When Fm-3m PbS (100) covered by P4/nmm PbBrF (001) is calculated with r2SCAN+rVV10 with HSE06 band edges, the ΔEv (PbBrF relative to PbS) is -3.42 eV and the ΔEc (PbBrF relative to PbS) is -0.599 eV. We ran DFT (r2SCAN) on the (111) surface of PbGeO4 (space group Pbcn) and found that its γ_surf is 1.0 J m⁻².